{"formula": "single hydrogen atom at an oxygen vacancy site in amorphous In-Ga-Zn oxide, cation ratio In:Ga:Zn = 2:1:2", "case": "charge: +1, H–Zn bond: 1.63 Å, H–In bond: 1.88 Å, nearest O to H: 2.56 Å", "xc": "r²SCAN", "remark": "a learned potential made the glass; this method's wavenumbers just missed their lab check", "highest harmonic wavenumber of H [cm-1]": 1791, "Bader charge of H [e]": -0.44}
{"formula": "interstitial H in amorphous Ga-Zn oxide (Ga:Zn = 2:1)", "case": "charge -1, with H bonded to Zn at 1.65 Å, Ga at 1.69 Å, and 2.44 Å from the nearest O", "xc": "r²SCAN", "remark": "a learned potential made the glass; this method's wavenumbers just missed their lab check", "highest harmonic wavenumber of H [cm-1]": 1598, "Bader charge of H [e]": -0.43}
{"formula": "interstitial H in amorphous In-W oxide (In:W = 14:1)", "case": "charge -1, with H bonded to In at 1.72 Å, In at 2.42 Å, and 2.17 Å from the nearest O", "xc": "r²SCAN", "remark": "a learned potential made the glass; this method's wavenumbers just missed their lab check", "highest harmonic wavenumber of H [cm-1]": 1765, "Bader charge of H [e]": -0.30}
{"formula": "single hydrogen atom at an oxygen vacancy site in amorphous In-Ga-Zn oxide, cation ratio In:Ga:Zn = 1:3:6", "case": "defect charge -1, H bridging two Zn at 1.62 and 1.67 Å, H to nearest O 2.63 Å", "xc": "r²SCAN", "remark": "a learned potential made the glass; this method's wavenumbers just missed their lab check", "highest harmonic wavenumber of H [cm-1]": 1687, "Bader charge of H [e]": -0.43}
{"formula": "interstitial H in amorphous In-Ga-Zn oxide (In:Ga:Zn = 1:1:2)", "case": "charge -1, with H bonded to Zn at 1.68 Å, In at 2.05 Å, and 2.50 Å from the nearest O", "xc": "r²SCAN", "remark": "a learned potential made the glass; this method's wavenumbers just missed their lab check", "highest harmonic wavenumber of H [cm-1]": 1463, "Bader charge of H [e]": -0.48}
{"formula": "single hydrogen atom at an oxygen vacancy site in amorphous In-Ga-Zn oxide, cation ratio In:Ga:Zn = 2:1:1", "case": "q = -1, d(H–Zn) = 1.73 Å, d(H–In) = 1.95, 2.28 Å, nearest H···O = 2.87 Å", "xc": "r²SCAN", "remark": "a learned potential made the glass; this method's wavenumbers just missed their lab check", "highest harmonic wavenumber of H [cm-1]": 1338, "Bader charge of H [e]": -0.49}
{"formula": "V_O filled by one H in amorphous In-Zn-O, In:Zn = 1:3", "case": "charge: -1, H–Zn bond: 1.62 Å, H–In bond: 1.96 Å, nearest O to H: 2.60 Å", "xc": "r²SCAN", "remark": "a learned potential made the glass; this method's wavenumbers just missed their lab check", "highest harmonic wavenumber of H [cm-1]": 1690, "Bader charge of H [e]": -0.45}
{"formula": "interstitial H in amorphous In-Ga-Zn oxide (In:Ga:Zn = 1:4:1)", "case": "charge -1, with H bonded to Ga at 1.60 Å, Ga at 1.66 Å, and 2.27 Å from the nearest O", "xc": "r²SCAN", "remark": "a learned potential made the glass; this method's wavenumbers just missed their lab check", "highest harmonic wavenumber of H [cm-1]": 2068, "Bader charge of H [e]": -0.47}
{"formula": "one hydrogen atom at an oxygen vacancy site in amorphous InGaZnO4 with a low density of 5.53 g/cm³", "case": "defect charge +1, H bridging two In at 1.82 and 1.95 Å, H to nearest O 2.85 Å", "xc": "r²SCAN", "remark": "a learned potential made the glass; this method's wavenumbers just missed their lab check", "highest harmonic wavenumber of H [cm-1]": 1578, "Bader charge of H [e]": -0.41}
{"formula": "H_i in a-Ga-Zn-O (Ga:Zn = 1:5)", "case": "defect charge -1, H bridging two Zn at 1.65 and 1.80 Å, H to nearest O 2.51 Å", "xc": "r²SCAN", "remark": "a learned potential made the glass; this method's wavenumbers just missed their lab check", "highest harmonic wavenumber of H [cm-1]": 1511, "Bader charge of H [e]": -0.41}
{"formula": "single hydrogen atom at an oxygen vacancy site in amorphous In-Ga-Zn oxide, cation ratio In:Ga:Zn = 5:1:6", "case": "defect charge -1, H bridging two In at 1.86 and 2.06 Å, H to nearest O 2.50 Å", "xc": "r²SCAN", "remark": "a learned potential made the glass; this method's wavenumbers just missed their lab check", "highest harmonic wavenumber of H [cm-1]": 1350, "Bader charge of H [e]": -0.45}
{"formula": "H_i in a-In-Ga-O (In:Ga = 3:1)", "case": "charge: -1, H–Ga bond: 1.69 Å, H–In bond: 2.01 Å, nearest O to H: 2.37 Å", "xc": "r²SCAN", "remark": "a learned potential made the glass; this method's wavenumbers just missed their lab check", "highest harmonic wavenumber of H [cm-1]": 1528, "Bader charge of H [e]": -0.47}
{"formula": "H_i in a-In-Zn-O (In:Zn = 2:1)", "case": "charge: -1, H–Zn bond: 1.65 Å, H–In bond: 1.93 Å, nearest O to H: 2.54 Å", "xc": "r²SCAN", "remark": "a learned potential made the glass; this method's wavenumbers just missed their lab check", "highest harmonic wavenumber of H [cm-1]": 1605, "Bader charge of H [e]": -0.46}
{"formula": "an O vacancy holding one H in amorphous Ga-Zn oxide (Ga:Zn = 1:2)", "case": "charge +1, with H bonded to Ga at 1.68 Å, Zn at 1.94 Å, and 2.84 Å from the nearest O", "xc": "r²SCAN", "remark": "a learned potential made the glass; this method's wavenumbers just missed their lab check", "highest harmonic wavenumber of H [cm-1]": 1463, "Bader charge of H [e]": -0.47}
{"formula": "amorphous indium gallium zinc oxide (In:Ga:Zn = 2:3:1 in atomic ratio) with interstitial hydrogen", "case": "charge: -1, H–Zn bond: 1.65 Å, H–Ga bond: 1.69 Å, nearest O to H: 2.35 Å", "xc": "r²SCAN", "remark": "a learned potential made the glass; this method's wavenumbers just missed their lab check", "highest harmonic wavenumber of H [cm-1]": 1742, "Bader charge of H [e]": -0.42}
{"formula": "amorphous indium gallium zinc oxide (In:Ga:Zn = 5:1:3 in atomic ratio) with interstitial hydrogen", "case": "q = -1, d(H–Zn) = 1.71 Å, d(H–In) = 2.27, 2.38 Å, nearest H···O = 2.60 Å", "xc": "r²SCAN", "remark": "a learned potential made the glass; this method's wavenumbers just missed their lab check", "highest harmonic wavenumber of H [cm-1]": 1288, "Bader charge of H [e]": -0.49}